DFT results

monoclinic SnMnBiO6 (No. 7) by r2SCAN+U => magnitude of the spin contribution to the manganese magnetic moment in the presence of SOC 3.34 μB
monoclinic Zn2Cu4Y3 (No. 12) by DFT-r2SCAN => imaginary part of the interband dielectric function at 0.5 eV 72, imaginary part of the interband dielectric function at 0.75 eV 59, imaginary part of the interband dielectric function at 1 eV 40, imaginary part of the interband dielectric function at 1.25 eV 24, imaginary part of the interband dielectric function at 1.5 eV 18, imaginary part of the interband dielectric function at 2 eV 7.5
rhombohedral Na3AsO3S (No. 161) by r2SCAN+SOC => VB spin splitting 0.00 meV, magnitude of the conduction-band spin splitting 0.00 meV
rhombohedral GdTlTe2 (No. 166) by r2SCAN+rVV10 => electron DOS mass m_de 2.7 m0, conduction band effective density of states N_c at 300 K 1.1e+20 per cm³, ΔE to next CB (same spin) 0.05 eV, effective hole mass 0.27 m0, DOS effective mass m*_DOS (holes) 0.26 m0, effective density of states in the valence band at 300 K 3.4e+18 per cm³